* gaseous Rh(OAc)2⁺, singlet, cation of: bis(acetato)rhodium: PBE0-D3(BJ)//ωB97X-D3(BJ) (remark: a ground state's spin is unsure) singlet–triplet splitting ΔEST (triplet minus singlet, no ZPE) -0.11 eV
* gaseous Ru(CO)2(PH3), name: dicarbonyl(phosphine)ruthenium: PBE0-D3(BJ)//ωB97X-D3(BJ) singlet–triplet splitting ΔEST (triplet minus singlet, no ZPE) 0.31 eV
* gaseous FeI(CO)4⁺, singlet, cation of: tetracarbonyliodoiron: ωB97M-V//ωB97X-D3(BJ) singlet–triplet splitting ΔEST (triplet minus singlet, no ZPE) 0.26 eV, singlet–quintet electronic energy gap (E_quintet − E_singlet) 0.27 eV
* gaseous AuBr3, name: gold tribromide: r2SCAN-D4//ωB97X-D3(BJ) singlet–triplet splitting ΔEST (triplet minus singlet, no ZPE) 0.49 eV
* gaseous IrClBr3⁺, singlet, cation of: tribromochloroiridium: B2GP-PLYP-D3(BJ)//ωB97X-D3(BJ) singlet–triplet splitting ΔEST (triplet minus singlet, no ZPE) 0.46 eV
* gaseous Ti(NMe2)2(OH)⁻, singlet, anion of: bis(dimethylamido)(hydroxo)titanium: ωB97M-V//ωB97X-D3(BJ) (remark: a ground state's spin is unsure; spin-contaminated) singlet–triplet splitting ΔEST (triplet minus singlet, no ZPE) 0.01 eV